DFT results

Mg₅Au₃ in I4/mcm, no. 140, (100) slab, t_film = 10.6 Å / PBEsol / work function: 3.98 eV
La₂RhSn₄ in Amm2, no. 38, (110) slab, t_film = 4.8 Å / optB88-vdW / D(E) averaged from about 0.2 eV below to about 0.2 eV above E_F: 0.611 states/eV per atom